First-principles data

## Hf2Pt2S3Se5 in Cm, sheet, 1 layer
sX-LDA results
computed minimum direct band gap: 1.148 eV

## Sc2RuGeSi in C2/m, (010) surface, 6.1 Å film
r2SCAN meta-GGA results
average nearest-neighbor distance: 2.538 Å
z_max − z_min of the slab's atomic positions: 4.247 Å
closest atom–atom distance: 2.275 Å

## (110)-oriented tetragonal SrInP surface in #129, slab thickness = 9.1 Å
HSE06 hybrid DFT results
remark: doubtful: it includes the strain energy of another functional's geometry
surface energy per unit area: 0.37 J/m2

## Ge2STe in P21/m, (110) surface, 16.4 Å film
PET-OMAD-S (machine-learned potential) results
surface energy per unit area: 0.34 J/m2

## TaPdZn2 in P4/mmm, (110) surface, 6.1 Å film
HSE06 hybrid DFT results
computed band gap: 0.00 eV

## Ti4VN4 in I4/m
DFT (PBEsol) results
elastic constant C33: 542.2 GPa
elastic constant C44: 141.4 GPa
ν_VRH: 0.235
longitudinal sound velocity vl (polycrystalline): 9.280 km s⁻¹
transverse sound velocity vt of the polycrystalline aggregate: 5.459 km s⁻¹
Debye temperature (elastic): 836.6 K

## rhombohedral SrSc₂FeO₆ in #148
r2SCAN meta-GGA results
DOS within ~0.4 eV of EF: 0.276 states/eV per atom
spin polarisation of the electronic states near the Fermi level: 99.75 %
largest single-site spin moment (m_max): 3.425 μ_B

## Sc3Zn4Al2 in C2/m
PET-OMAD-S (machine-learned potential) results
V/N: 17.2 Å^3/atom

## (11-20)-oriented hexagonal Sc₂SnN surface in #194, slab thickness = 8.2 Å
MS-B86bl results
work function: 3.05 eV

## α-CuP₂O₄H₄
AK13 results
computed width of the largest electronic gap close to EF: 4.573 eV
computed ε(lowest unoccupied) − ε(highest occupied): 1.712 eV

## Zr2RhAu6 in C2/m, (001) surface, 12.5 Å film
HSE12s results
computed band gap: 0.00 eV

## monoclinic ZnN₆ in #5
optB88-vdW results
remark: doubtful: it includes the strain energy of another functional's geometry
E_form: 0.33 eV per atom
expt.: ZnN6 (phase not stated): formation enthalpy 52 kcal/mol (298.15 K)